Computed values

compound	space group	case	method	remark	result
MoRhAg	Imm2	-	HSE06	-	polycrystalline transverse sound velocity 2.895 km/s; Debye temperature (elastic) 390.3 K
WC-type MoP	-	shear strain of +2.4% between the [11-20] and [0001] directions	r²SCAN	-	density of states N(E) averaged over approximately EF ± 0.2 eV 0.376 states/eV per atom; mean Fermi velocity ⟨vF⟩ 6.357 10⁵ m/s; E(ε) − E(0) 4.465 meV atom⁻¹; shear stress σs 4.159 GPa
Rh3AsP	I2_12_12_1, No. 24	+1.6% equibiaxial strain in (100)	r²SCAN	-	average volume per atom 14.8 Å³/atom
NaLiZn2I6	Cm	-	PET-MAD-S 1.6 (machine-learned potential)	-	Voigt–Reuss–Hill shear modulus 8.02 GPa; Hill Young's modulus EH 20.51 GPa; Poisson's ratio (Voigt–Reuss–Hill average) 0.279; polycrystalline longitudinal elastic wave velocity vl 2.438 km/s; polycrystalline transverse sound velocity 1.351 km/s; Debye temperature (elastic) 137.2 K
HfZr2NbN4	P3m1, No. 156	-	N12	-	density of states N(E) averaged over approximately EF ± 0.2 eV 0.363 states/eV per atom
Ta2ZrMoP4	Pmm2, No. 25	-	WC	-	density of states N(E) averaged over approximately EF ± 0.2 eV 0.273 states/eV per atom
SiSeS	P2/m, No. 10	-	LDA	without LO-TO splitting	top zone-centre optical mode 532 cm⁻¹
CsKNa2Te2	P4mm	+1.2% biaxial strain in the (110) plane	HSE06	-	a-axis lattice constant 5.216 Å; c-axis length 8.578 Å; crystal density 3.368 g/cc; mean nearest-neighbour (NN) spacing 3.375 Å; shortest center-to-vertex distance in the K coordination polyhedron 3.813 Å; largest K–ligand distance in the first coordination shell 3.903 Å